First-principles data

Sb_3 adsorbed on the (2×2) O(hcp)/Ru(0001) surface at 0.25 ML O coverage (unreacted with the surface) was studied in RPBE (remark: the same calculation in r2SCAN+rVV10 missed its lab check), where its E$_{upright}$/heaped − E$_{flat}$ equals 2.11 eV.
Bi_5 cluster on the bare buckled-dimer Si(100) surface in its p(2×2) cell (unreacted with the surface) was studied in r²SCAN+rVV10 (remark: this method missed its lab check), where its E$_{upright}$/heaped − E$_{flat}$ equals 0.88 eV.
a 3-atom Cu cluster on TiN(111), with a full layer of NH in the places of the next N (unreacted with the surface) was studied in RPBE (remark: the same calculation in r2SCAN+rVV10 missed its lab check; another search's cluster is lower in this method; an idealized termination), where its E$_{upright}$/heaped − E$_{flat}$ equals -1.53 eV.
Within r²SCAN+rVV10, a 2-atom Au cluster on β-Si3N4(10-10) with 4.5 NH2 and 4.5 NH per nm² (unreacted with the surface) (remark: this method missed its lab check; may include a change of the surface itself) is found to have an E$_{upright}$/heaped − E$_{flat}$ of 0.80 eV.
Fe_5/TaC(100) (clean surface) (unreacted with the surface) was studied in r²SCAN+rVV10 (remark: this method missed its lab check; its magnetic state differs between methods), where its E$_{upright}$/heaped − E$_{flat}$ equals -0.16 eV.
Within RPBE, a 6-atom Bi cluster on W(110), with half a layer of O in threefold hollows (2×1) (unreacted with the surface) (remark: the same calculation in r2SCAN+rVV10 missed its lab check; the flat form isn't level) is found to have an E$_{upright}$/heaped − E$_{flat}$ of 0.11 eV.
Within RPBE, a supported Cu_3 cluster on the θ-TaN(0001) surface with a complete NH layer in the next N positions (unreacted with the surface) (remark: the same calculation in r2SCAN+rVV10 missed its lab check; another search's cluster is lower in this method; rests on an intact structure that is metastable against reacting with the surface; an idealized termination) is found to have an E$_{upright}$/heaped − E$_{flat}$ of -2.07 eV.
Within HSE06+D3(BJ)//r²SCAN+rVV10, a 4-atom Mo cluster on the bare m-WO$_{3}$(001) surface (unreacted with the surface) (remark: the same calculation in r2SCAN+rVV10 missed its lab check; an atom lies within the surface; may include a change of the surface itself; the two forms lie at unlike depths, so it's no preference of shape) is found to have an E$_{upright}$/heaped − E$_{flat}$ of 0.23 eV.
Within PBEsol, Ag(111)-supported Mg4 cluster (unreacted with the surface) (remark: the same calculation in r2SCAN+rVV10 missed its lab check) is found to have an E$_{upright}$/heaped − E$_{flat}$ of 0.79 eV.
Pt_2/RuAl(110) (clean surface) (unreacted with the surface) was studied in r²SCAN+rVV10 (remark: this method missed its lab check; the program warned about an electronic state; the slab's magnetism may be an artefact), where its E$_{upright}$/heaped − E$_{flat}$ equals 3.07 eV.
a 5-atom Fe cluster on a free monolayer of MoS2, with one top S in 16 missing (unreacted with the surface) was studied in rev-vdW-DF2 (remark: the same calculation in r2SCAN+rVV10 missed its lab check; the flat form isn't level), where its E$_{upright}$/heaped − E$_{flat}$ equals -1.18 eV.
Pt(111)-supported Nb5 cluster (unreacted with the surface) was studied in PBEsol (remark: the same calculation in r2SCAN+rVV10 missed its lab check), where its E$_{upright}$/heaped − E$_{flat}$ equals 0.99 eV.
Within HSE06+D3(BJ)//r²SCAN+rVV10, a 2-atom Mg cluster on monolayer MoTe2 (unreacted with the surface) (remark: the same calculation in r2SCAN+rVV10 missed its lab check) is found to have an E$_{upright}$/heaped − E$_{flat}$ of 0.35 eV.
Al(111)-supported Mg4 cluster (unreacted with the surface) was studied in PBEsol (remark: the same calculation in r2SCAN+rVV10 missed its lab check), where its E$_{upright}$/heaped − E$_{flat}$ equals 0.82 eV.
Within PBEsol, Re_6 cluster on monolayer MoSe$_{2}$ (unreacted with the surface) (remark: the same calculation in r2SCAN+rVV10 missed its lab check) is found to have an E$_{upright}$/heaped − E$_{flat}$ of -3.34 eV.
Within RPBE, Nb_5/ZrN(100) (clean surface) (unreacted with the surface) (remark: the same calculation in r2SCAN+rVV10 missed its lab check) is found to have an E$_{upright}$/heaped − E$_{flat}$ of -0.04 eV.
Ni_3/RuO$_{2}$(110) (clean surface) (unreacted with the surface) was studied in RPBE (remark: the same calculation in r2SCAN+rVV10 missed its lab check; rests on an intact structure that is metastable against reacting with the surface; the slab's magnetism may be an artefact), where its E$_{upright}$/heaped − E$_{flat}$ equals 0.33 eV.
Within r²SCAN+rVV10, Nb_6 cluster on graphene (unreacted with the surface) (remark: this method missed its lab check) is found to have an E$_{upright}$/heaped − E$_{flat}$ of -2.40 eV.
Within RPBE, Ni_6/TiC(100) (clean surface) (unreacted with the surface) (remark: the same calculation in r2SCAN+rVV10 missed its lab check; the program warned about an electronic state) is found to have an E$_{upright}$/heaped − E$_{flat}$ of -0.02 eV.
a cluster of 2 Pd atoms on α-cristobalite SiO$_{2}$(101) with 4.9 surface F per nm² (unreacted with the surface) was studied in r²SCAN+rVV10 (remark: this method missed its lab check), where its E$_{upright}$/heaped − E$_{flat}$ equals 0.38 eV.
Within r²SCAN+rVV10, a 4-atom Ru cluster on bare GaN(10-10) (unreacted with the surface) (remark: this method missed its lab check; a larger cell may hold a lower, longer shape; its magnetic state differs between methods) is found to have an E$_{upright}$/heaped − E$_{flat}$ of 0.40 eV.